Calculated properties

* AuGaAl (space group I-4m2), neutral Al-on-Ga antisite, under +4.5% of biaxial strain in the (001) plane, 24-atom cell, from the pure elements: PET-OMAD-S (machine-learned potential) ΔE_f -0.26 eV
* rhombohedral HfTaC₂(112̄0) (space group R3̄m, rhombohedral), 8.0-Å-thick slab: r2SCAN mean distance to the closest neighbouring atom 2.166 Å, film thickness measured between the outermost atomic centers 6.343 Å, smallest interatomic separation 2.076 Å